Calculated properties

PET-MAD-S 1.6 (machine-learned potential) predicts that the scandium gallium oxide Sc3GaO6 (space group R3) has a mean atomic volume of 11.2 Å³ per atom.